crystal; space group; case; method; remark; result
monoclinic MoTa2VO8; Cm; +1% (001) biaxial strain, out-of-plane dimension fixed; PBE; -; magnetic moment 0.3 μB per atom
orthorhombic Li3AgAuBr5; Imm2; -; SevenNet-0 (machine-learned potential); doubtful: it includes the strain energy of another functional's geometry; formation energy -1.0 eV per atom